Q: What does HSE06 give for AlIn2As3 (Cmc21)?
A: The density is 5.043 g/cm³, the mean distance to the nearest neighbour is 2.518 Å, the lattice constant a is 12.61 Å, the lattice constant b is 7.283 Å, the lattice constant c is 6.903 Å and the mean distance from In to its 4 nearest neighbours is 2.642 Å.

Task: estimate the r2SCAN result for PdNi₃B₂ (Pm, #6).
Answer: density 8.341 g/cm³, mean distance to the nearest neighbour 2.042 Å, mean distance from Pd to its 3 nearest neighbours 2.174 Å and mean distance from Ni to its 3 nearest neighbours 2.034 Å

Q: What does r2SCAN give for Ni₂CoV (P4/mmm, #123)?
A: The density is 8.788 g/cm³, the mean distance to the nearest neighbour is 2.437 Å, the mean distance from Co to its 12 nearest neighbours is 2.477 Å and the mean distance from Ni to its 12 nearest neighbours is 2.477 Å.

Q: What does r2SCAN+rVV10 give for NbTi2Se6 (C2/m)?
A: The density is 5.400 g/cm³, the mean distance to the nearest neighbour is 2.557 Å, the lattice constant a is 16.25 Å, the lattice constant b is 3.519 Å, the lattice constant c is 7.512 Å and the β of the conventional cell is 108.5 °.

Task: estimate the HSE06 result for Mg₄AsSe₂I (I4̄, #82).
Answer: density 3.310 g/cm³, mean distance to the nearest neighbour 2.591 Å, lattice constant a 6.119 Å, lattice constant c 12.24 Å and mean distance from Mg to its 3 nearest neighbours 2.566 Å

Task: estimate the r2SCAN result for double perovskite CoFeLa₂O₆ (R3̄, #148).
Answer: density 7.070 g/cm³, mean distance to the nearest neighbour 2.032 Å, lattice constant a 5.490 Å, lattice constant c 13.19 Å, mean distance from Co to its 6 nearest neighbours 1.924 Å and mean distance from Fe to its 6 nearest neighbours 1.983 Å

Q: What does r2SCAN give for GaPtPd₅La₂ (Cm, #8)?
A: The density is 10.40 g/cm³, the mean distance to the nearest neighbour is 2.628 Å, the lattice constant a is 9.907 Å, the lattice constant b is 5.735 Å, the lattice constant c is 6.232 Å and the β of the conventional cell is 104.2 °.

Q: What does r2SCAN give for PtTi₂Cu₈ (C2/m, #12)?
A: The density is 9.441 g/cm³, the mean distance to the nearest neighbour is 2.577 Å, the lattice constant a is 8.252 Å, the lattice constant b is 3.667 Å, the lattice constant c is 9.657 Å and the β of the conventional cell is 105.8 °.

Task: estimate the r2SCAN result for Ag5Au3O8 (P-1).
Answer: density 8.625 g/cm³, mean distance to the nearest neighbour 2.012 Å, lattice constant a 6.618 Å, lattice constant b 6.700 Å, lattice constant c 6.907 Å and mean distance from Au to its 2 nearest neighbours 1.998 Å

Q: What does r2SCAN give for Pb₆YSr (Fm3̄m, #225)?
A: The density is 9.851 g/cm³, the mean distance to the nearest neighbour is 3.484 Å, the lattice constant a is 9.855 Å, the mean distance from Y to its 12 nearest neighbours is 3.484 Å and the mean distance from Sr to its 12 nearest neighbours is 3.484 Å.

Task: estimate the r2SCAN result for Mo2W3Al (Cm).
Answer: density 13.66 g/cm³, mean distance to the nearest neighbour 2.694 Å, lattice constant a 9.899 Å, lattice constant b 3.152 Å, lattice constant c 6.342 Å and β of the conventional cell 108.8 °

Task: estimate the PBEsol result for PbSn₃Mn₂ (Fmm2, #42).
Answer: density 9.546 g/cm³, mean distance to the nearest neighbour 2.763 Å, lattice constant a 5.393 Å, lattice constant b 9.379 Å, lattice constant c 9.260 Å and mean distance from Sn to its 15 nearest neighbours 3.221 Å